Computed values

Q: What does DFT (PBEsol) give for tetragonal MgNbCo<sub>4</sub>Ga<sub>2</sub> (P4/mmm)?
A: The density of states within about 0.2 eV of the Fermi energy is 0.638 states/eV per atom, the spin polarisation near the Fermi level is 46.17 % and the largest local magnetic moment (spin contribution) is 0.303 μ_B.